formula  case  theory  remark  result
(101) face of α-cristobalite (SiO₂) bearing 4.9 single silanols (≡Si–OH) per square nanometre  reaction Ge-O-H* + GaMe3 → Ge-O-GaMe2* + CH4 (next cycle's ligand exchange; following O-H* + GeCl4 → O-GeCl3* + HCl and then O-GeCl3* + H2O → O-GeCl2(OH)* + HCl and then O-GeCl2(OH)* + H2O → O-GeCl(OH)2* + HCl and then O-GeCl(OH)2* + H2O → O-Ge(OH)3* + HCl; the grafted Ge is bonded to one O of the surface), in-plane supercell area of 1.63 nm²  transition-state theory on RPBE//r2SCAN+rVV10  r2SCAN+rVV10 missed its lab check on barriers  log10(r/s⁻¹) per free site from the gas at 1 Torr and 100 °C -11.2; log10(r/s⁻¹) per free site from the gas at 1 Torr and 200 °C -8.8; log10(r/s⁻¹) per free site from the gas at 1 Torr and 300 °C -7.3; log10(r/s⁻¹) per free site from the gas at 1 Torr and 400 °C -6.2
(111)-oriented germanium in which every top surface atom carries one H atom  etch step (*Ge)3Ge(OCH3) + H2O(g) → (*Ge)2Ge(OCH3)(OH) + *GeH (H2O breaking the Ge-Ge back bond), simulation cell of 1.25 nm²  transition-state theory on HSE06-D3(BJ)//r2SCAN+rVV10 with a ωB97M-V cluster correction  r2SCAN+rVV10 missed its lab check on barriers  log10(r/s⁻¹) for barrier crossing per vacant site from the gas at 1 Torr and 25 °C -29.6; log10(r/s⁻¹) for barrier crossing per vacant site from the gas at 1 Torr and 250 °C -15.8; log10(r/s⁻¹) for barrier crossing per vacant site from the gas at 1 Torr and 600 °C -8.4; log10 of the forward rate constant (s⁻¹) at 25 °C, starting from the adsorbed reactant -25.3; log10 of the forward rate constant (s⁻¹) at 250 °C, starting from the adsorbed reactant -9.6; log10 of the forward rate constant (s⁻¹) at 600 °C, starting from the adsorbed reactant -1.2